DFT results

r²SCAN+D3(BJ) run on AlSe (aluminum monoselenide) (No. 8) finished: isotropic shear modulus μ (Hill approximation) = 18.67 GPa, polycrystalline Young's modulus (Hill) = 46.57 GPa, Poisson's ratio (Voigt–Reuss–Hill average) = 0.247
LDA run on RbTlIn2Cl4 (No. 10), Cs(Rb), sublattice concentration 1/4 finished: theoretical width of the largest electronic gap close to EF = 2.156 eV, theoretical occupied-unoccupied gap = 2.156 eV
r²SCAN run on MnFeIr4Ga8 (C2/m) finished: net magnetization = 0.42 Bohr magnetons per atom
LDA run on TiMoVO6 (No. 102) finished: theoretical band-gap energy = 0.00 eV